Compound  Symmetry  Functional  net spin moment [μB per atom]
Li9Mn2N8  Pmm2  DFT-PBE  0.05